{"compound": "RhNiAl₂", "space_group": "No. 123", "system": "at 6 GPa", "method": "PBEsol", "N(E) within ~0.2 eV of EF [states/eV per atom]": 0.410, "mean Fermi speed [10⁵ m/s]": 4.830}
{"compound": "Hf₂TiCN₂", "space_group": "No. 107", "system": "+1% (001) biaxial strain, out-of-plane dimension fixed", "method": "PW91", "N(E) within ~0.2 eV of EF [states/eV per atom]": 0.329}